## tetragonal TaZnAl₂ (I4̄m2, No. 119)
hybrid DFT (HSE06) results
bulk modulus: 134 GPa

## orthorhombic Hf₃PN (Cmcm, No. 63)
hybrid DFT (HSE06) results
density of states within about 0.2 eV of the Fermi level: 0.209 states/eV per atom